Simulation summary

r²SCAN ΔSCF on r²SCAN+rVV10 geometries predicts that a surface Ga atom (bonded to 3 As, and to O of the adsorbate; 0.5 Å below the adsorbate-free surface's top heavy atom) beside intact adsorbed MeOH on clean (110) surface of GaAs (coverage 0.74 per nm²) (remark: its lab check passed, but had no case like this) has a binding energy offset of the gallium 2p3/2 photoemission peak from the substrate's own peak of 0.19 eV, an initial-state component of the Ga 2p3/2 binding energy shift with respect to the substrate line of -0.17 eV and a final-state (screening) contribution to the Ga 2p3/2 binding energy shift from the substrate line of 0.36 eV.
r²SCAN ΔSCF on r²SCAN+rVV10 geometries predicts that a Ga atom (bonded to 3 C, and to Si of the surface) of intact adsorbed GaMe3 on bare Si(100), with buckled dimers (p(2×2)) (coverage 0.85 per nm²) (remark: not checked against measurements; at best metastable, as a reacted form is lower) has a Ga 2p3/2 binding energy minus that of Ga bonded to 3 C in gaseous trimethylgallium of -3.02 eV, an initial-state part of the Ga 2p3/2 shift (relative to Ga bonded to 3 C in gaseous GaMe3) of -0.72 eV and a final-state (screening) part of the Ga 2p3/2 shift (relative to Ga bonded to 3 C in gaseous GaMe3) of -2.30 eV.
RPBE ΔSCF on r²SCAN+rVV10 geometries predicts that a Ga atom (in C2H6Ga; bonded to 2 C, and to 2 Si and 2 Ti of the surface) of reacted GaMe3 (split into C2H6Ga (on Si and Ti) and CH3 (on Si and Ti)) on bare TiSi2 (001) substrate (C54 phase) (coverage 0.64 per nm²) (remark: not checked against measurements; the thin slab distorts; the surface is metastable, as it has a lower form; other products may be lower) has a core-level Ga 2p3/2 binding-energy shift (relative to Ga bonded to 3 C in gaseous GaMe3, after adding the adsorbate-free surface's work function) of -2.70 eV.
HSE06 ΔSCF on r²SCAN+rVV10 geometries predicts that a surface Ga atom (bonded to 4 O, and to Cl of the adsorbate; 2.0 Å below the adsorbate-free surface's top heavy atom) beside reacted TaCl5 (split into Cl4Ta (on In and O) and Cl (on Ga)) on amorphous InGaZnO4 with 6.9 OH per nm² (coverage 0.86 per nm²) (remark: its lab check passed, but had no case like this; one small patch, and a learned potential made the glass; the surface is metastable, as it has a lower form; other products may be lower) has a binding energy offset of the gallium 2p3/2 photoemission peak from the substrate's own peak of 0.24 eV.
HSE06 ΔSCF on r²SCAN+rVV10 geometries gives a Ga atom (bonded to C) of gaseous methylgallium (GaMe) (isolated molecule) (remark: its lab check passed, but lacked some of these elements) a Ga 2p3/2 binding energy minus that of Ga bonded to 3 C in gaseous trimethylgallium of 1.16 eV.
PBEsol ΔSCF on r²SCAN+rVV10 geometries predicts that a Ga atom (bonded to 2 C and Cl) of gaseous chlorodimethylgallium (GaMe2Cl) (isolated molecule) (remark: its lab check passed, but lacked some of these elements) has a Ga 2p3/2 binding energy minus that of Ga bonded to 3 C in gaseous trimethylgallium of 1.01 eV.
HSE06 ΔSCF on r²SCAN+rVV10 geometries predicts that a surface Ga atom (bonded to 5 O; 1.7 Å below the adsorbate-free surface's top heavy atom) beside the adsorbed product of the step HfCl4 → HfCl3* + Cl* on bare β-Ga2O3(010) (coverage 0.73 per nm²) (remark: its lab check passed, but had no case like this; the surface is metastable, as it has a lower form; the product may have lower forms) has a binding energy offset of the gallium 2p3/2 photoemission peak from the substrate's own peak of 0.85 eV.
r²SCAN ΔSCF on r²SCAN+rVV10 geometries gives a Ga atom (in CH3Ga; bonded to C, and to 3 Ru of the surface) of reacted GaMe3 (split into CH3Ga (on Ru) and 2 × CH3 (on Ru)) on adsorbate-free Ru (0001) facet (coverage 0.99 per nm²) (remark: not checked against measurements; other products may be lower) a core-level Ga 2p3/2 binding-energy shift (relative to Ga bonded to 3 C in gaseous GaMe3, after adding the adsorbate-free surface's work function) of -2.07 eV, an initial-state part of the Ga 2p3/2 shift (relative to Ga bonded to 3 C in gaseous GaMe3, after adding the adsorbate-free surface's work function) of 1.33 eV and a final-state (screening) part of the Ga 2p3/2 shift (relative to Ga bonded to 3 C in gaseous GaMe3, after adding the adsorbate-free surface's work function) of -3.40 eV.
HSE06 ΔSCF on r²SCAN+rVV10 geometries predicts that a surface Ga atom (bonded to 3 N, and to Cl of the adsorbate; 0.1 Å above the adsorbate-free surface's top heavy atom) beside reacted BCl3 (split into BCl2 (on N) and Cl (on Ga)) on clean (10-10) surface of GaN (coverage 1.01 per nm²) (remark: its lab check passed, but had no case like this; other products may be lower) has a binding energy offset of the gallium 2p3/2 photoemission peak from the substrate's own peak of 0.01 eV.
r²SCAN ΔSCF on r²SCAN+rVV10 geometries gives a Ga atom (bonded to 3 N, and to O of the surface) of intact adsorbed Ga(NMe2)3 on α-cristobalite SiO2 (101) with silanol number α_OH = 4.9 nm⁻² (single silanols) (coverage 0.61 per nm²) (remark: not checked against measurements; at best metastable, as a reacted form is lower) a core-level Ga 2p3/2 binding-energy shift (relative to Ga bonded to 3 N in gaseous Ga(NMe2)3) of 0.57 eV, an initial-state part of the Ga 2p3/2 shift (relative to Ga bonded to 3 N in gaseous Ga(NMe2)3) of 1.03 eV and a final-state (screening) part of the Ga 2p3/2 shift (relative to Ga bonded to 3 N in gaseous Ga(NMe2)3) of -0.46 eV.
PBEsol ΔSCF on r²SCAN+rVV10 geometries gives a Ga atom (in C2H6Ga; bonded to 2 C, and to 2 O of the surface) of reacted GaMe3 (split into C2H6Ga (on O) and CH3 (on Mo)) on Mo(110) slab with a p(2×1) array of O adatoms in threefold-coordinated hollows (½ monolayer) (coverage 0.89 per nm²) (remark: not checked against measurements; other products may be lower) a core-level Ga 2p3/2 binding-energy shift (relative to Ga bonded to 3 C in gaseous GaMe3, after adding the adsorbate-free surface's work function) of -0.62 eV.
r²SCAN ΔSCF on r²SCAN+rVV10 geometries predicts that a Ga atom (in C2H6Ga; bonded to 2 C, and to F of the surface) of reacted GaMe3 (split into C2H6Ga (on F) and CH3 (on Al)) on non-crystalline Al2O3 carrying 7.2 fluorine atoms per nm² of surface (coverage 0.90 per nm²) (remark: not checked against measurements; one small patch, and a learned potential made the glass; the surface is metastable, as it has a lower form; other products may be lower) has a Ga 2p3/2 binding energy minus that of Ga bonded to 3 C in gaseous trimethylgallium of 2.39 eV, an initial-state part of the Ga 2p3/2 shift (relative to Ga bonded to 3 C in gaseous GaMe3) of 2.84 eV and a final-state (screening) part of the Ga 2p3/2 shift (relative to Ga bonded to 3 C in gaseous GaMe3) of -0.45 eV.
r²SCAN ΔSCF on r²SCAN+rVV10 geometries gives a Ga atom (bonded to 3 C, and to N of the surface) of intact adsorbed GaMe3 on β-Si3N4(0001) surface with 6.0 NH2 and 6.0 NH groups per nm² (coverage 0.67 per nm²) (remark: not checked against measurements) a Ga 2p3/2 binding energy minus that of Ga bonded to 3 C in gaseous trimethylgallium of -3.12 eV, an initial-state part of the Ga 2p3/2 shift (relative to Ga bonded to 3 C in gaseous GaMe3) of -1.97 eV and a final-state (screening) part of the Ga 2p3/2 shift (relative to Ga bonded to 3 C in gaseous GaMe3) of -1.15 eV.
RPBE ΔSCF on r²SCAN+rVV10 geometries predicts that a Ga atom (in C4H10Ga; bonded to 2 C, and to 4 W of the surface) of reacted GaEt3 (split into C4H10Ga (on W) and C2H5 (on W)) on adsorbate-free W (110) facet (coverage 0.88 per nm²) (remark: not checked against measurements; other products may be lower) has a core-level Ga 2p3/2 binding-energy shift (relative to Ga bonded to 3 C in gaseous GaEt3, after adding the adsorbate-free surface's work function) of -1.84 eV.
HSE06 ΔSCF on r²SCAN+rVV10 geometries gives a Ga atom (bonded to 3 C) of gaseous tris(tert-butyl)gallium (Ga(tBu)3) (isolated molecule) (remark: its lab check passed, but lacked some of these elements) a Ga 2p3/2 binding energy minus that of Ga bonded to 3 C in gaseous trimethylgallium of -0.67 eV.
PBEsol ΔSCF on r²SCAN+rVV10 geometries predicts that a Ga atom (bonded to 3 N) of gaseous tris(dimethylamido)gallium (Ga(NMe2)3) (isolated molecule) (remark: its lab check passed, but lacked some of these elements) has a Ga 2p3/2 binding energy minus that of Ga bonded to 3 C in gaseous trimethylgallium of -0.59 eV.
RPBE ΔSCF on r²SCAN+rVV10 geometries predicts that a Ga atom (bonded to 2 C, and to 2 Ru and Al of the surface) of intact adsorbed GaEt3 on clean (110) surface of RuAl (coverage 1.00 per nm²) (remark: not checked against measurements; partly dissociated, with a bond stretched by over 18%; at best metastable, as a reacted form is lower) has a core-level Ga 2p3/2 binding-energy shift (relative to Ga bonded to 3 C in gaseous GaEt3, after adding the adsorbate-free surface's work function) of -1.90 eV.